HSE06@PBE run on ordered Hg0.375Zn0.625S (Pm) finished: calculated energy gap = 1.9 eV
PBEsol run on MgSiO3, (100) film, about 12 Å thick (on the ordered crystal's own axes) finished: calculated energy gap = 4.6 eV
GW (G0W0@PBE) run on ordered YAl0.5Ga0.5O3 (R-3) finished: calculated energy gap = 6.6 eV
HSE06@PBE run on CaF2 (Pmc21), (0 1 0) facet, film 8.3 angstroms in thickness finished: calculated energy gap = 8.0 eV; vs expt.: bulk CaF2 (fluorite, Fm-3m): band gap 12.0 eV
PBEsol run on BaSrTi2O6 (Imm2) finished: calculated energy gap = 2.0 eV; vs expt.: Ba0.5Sr0.5TiO3 (alloy, Pm-3m): optical gap 3.2 eV (film, spin-coated at 8000 rpm on Si(100), annealed 850 C, reflectance Tauc plot)
PBE run on Hf2O8SnZr (Immm) finished: calculated energy gap = 2.2 eV
HSE06@PBE run on orthorhombic tridymite (O2Si) (C2221), (1 1 0) facet, film 4.4 angstroms in thickness finished: calculated energy gap = 7.3 eV; vs expt.: bulk O2Si (quartz, P3121): band gap 9.0 eV (approximate)
LDA run on Cd3Na2S4 (P-43m) finished: calculated energy gap = 1.2 eV
PBEsol run on FHfN (F-43m), (1 1 0) facet, film 5.4 angstroms in thickness finished: calculated energy gap = 2.8 eV
vdW-DF run on GeNiRuSi (P21) finished: calculated energy gap = 0.0 eV
HSE06@PBE run on rutile F2Mg, (1 1 0) facet, film 6.5 angstroms in thickness finished: calculated energy gap = 8.3 eV; vs expt.: bulk F2Mg (P42/mnm): band gap 12.0 eV
HSE06 run on cubic BP, (1 1 0) facet, film 4.8 angstroms in thickness (remark: doubtful: the step to a band edge, which was taken from another method's bands, may not hold here) finished: calculated energy gap = 0.2 eV; vs expt.: bulk BP (zinc blende, F-43m): band gap 2.02 eV (single crystal, 298 K, indirect, photo-emf at Au contact)